Computed values

| Formula | Symmetry | System | Theory | Remark | Result |
|---|---|---|---|---|---|
| Sc3PtZn2 | P-3m1, no. 164 | - | PET-OMat-S (machine-learned potential) | - | elastic constant C44 33.32 GPa; Poisson's ratio (Hill average) 0.315; longitudinal speed of sound in a polycrystal 4.582 km/s; transverse speed of sound in a polycrystal 2.379 km/s; elastic Debye temperature 300.2 K |
| BiRuF6 | R-3 | - | DFT-PBEsol | - | formation energy -1.93 eV/atom |
| VWB4 | Pmmm, no. 47 | under uniaxial strain of +2% in the [100] direction | DFT-PBEsol | - | density of states within about 0.2 eV of the Fermi level 0.441 states/eV per atom; energy relative to the unstrained cell 5.417 meV/atom; uniaxial stress, positive in tension 10.59 GPa |
| MgHf4N5 | I4/m, no. 87 | under uniaxial strain of +1.5% in the [001] direction | DFT-r2SCAN | - | density of states within about 0.2 eV of the Fermi level 0.204 states/eV per atom; uniaxial stress, positive in tension 7.600 GPa |
| C20H16Br2 | P-1, no. 2 | (001) in-plane biaxial strain of +0.8% | HSE06+D3 | - | lattice constant a 4.494 Å; lattice constant b 7.538 Å; lattice constant c 12.43 Å; density 1.685 g/cm³; mean distance to the nearest neighbour 1.180 Å; shortest distance from H to its first shell of neighbours 1.082 Å |
| CoPtCu5 | R3m | - | EAM (force field) | - | shear modulus (Hill average) 45.67 GPa; Young's modulus (Hill average) 123.3 GPa; elastic constant C11 220.1 GPa; elastic constant C12 109.5 GPa; elastic constant C13 84.49 GPa; elastic constant C33 238.2 GPa |
| YIn3Ge4O14 | R-3m, no. 166 | - | B3PW91 | - | computed band gap 3.78 eV |
| SrCaFeN2 | C2/m | -2.25% uniaxial strain along [100], other dimensions held | DFT-HSE06 | - | net magnetic moment 0.00 μB/atom |
| GaSc3N3As | P3m1, no. 156 | - | DFT-r2SCAN | doubtful: the cell is unstable against strain in DFT | elastic constant C11 160.9 GPa; elastic constant C12 86.98 GPa; elastic constant C13 94.05 GPa; elastic constant C33 161.8 GPa; elastic constant C44 -23.94 GPa |
| Cu5Zn4In | P4/mmm | -1.6% uniaxial strain along [110] | DFT-PBEsol | - | volume 13.0 Å³/atom |
| Pb2MgSi2O7 | P-421m, no. 113 | - | SevenNet-0 (machine-learned potential) | - | lowest optical phonon at the zone centre (negative if imaginary) 31.80 cm⁻¹ |
| U2Zr | P6/mmm, no. 191 | - | PET-MAD-S 1.6 (machine-learned potential) | without LO-TO splitting | highest zone-center phonon frequency 146 cm-1 |